DFT results

orthorhombic Sc₄AlInN₆ (Pmmm), 1 + 1 superlattice by PBE → formation energy per atom -1.33 eV/atom
trigonal CuGeO₂ (P3m1) by MS2 → maximum atom-resolved spin moment 0.213 μB
trigonal NbMoSe₂S₂ (P3m1), 4 + 4 superlattice by PBE+D3(BJ) → crystallographic density Dx 5.945 g cm⁻³, mean nearest-neighbour distance 2.497 angstrom, a 3.282 angstrom, lattice constant c 24.61 angstrom, avg. distance from S to its 3 NNs 2.446 angstrom, avg. distance from Se to its 3 NNs 2.549 angstrom
NaCl-type barium monoselenide by PBEsol → mh* (harmonic average over directions) 0.434 m0
SnS₂ (tin(IV) sulfide), sheet, two layers, parallel, S over a deeper S by LDA → E_vac − E_CBM 5.57 eV
orthorhombic InGaAlAs₂Sb (Pmm2), 1 + 1 superlattice by PBE → avg. distance from In to its 4 NNs 2.702 angstrom
Ba2TaSnO6 (Fm-3m), 1 + 1 superlattice by PBEsol → crystallographic density Dx 7.489 g cm⁻³, mean nearest-neighbour distance 2.208 angstrom, a 8.409 angstrom, avg. distance from Sn to its 6 NNs 2.217 angstrom, avg. distance from Ta to its 6 NNs 1.987 angstrom
Al₂GeI₂, sheet by PBE+D3(BJ) → E_vac − EF 4.49 eV
tetragonal ordered SnPbSeTe₀.₅S₀.₅ (P4/mmm), 2 + 2 superlattice by r2SCAN → computed bandgap 0.00 eV
hexagonal CsSnP (P6₃mc) by LDA (remark: doubtful: it includes the strain energy of another functional's geometry) → formation energy per atom -0.37 eV/atom
α-tin(II) sulfide by HSE06@PBE → computed bandgap 1.24 eV; vs lab value: band gap 1.09 eV (Pnma)
hexagonal ordered W₀.₅Mo₀.₅S₂ (P-6m2) by LDA → formation energy per atom -1.06 eV/atom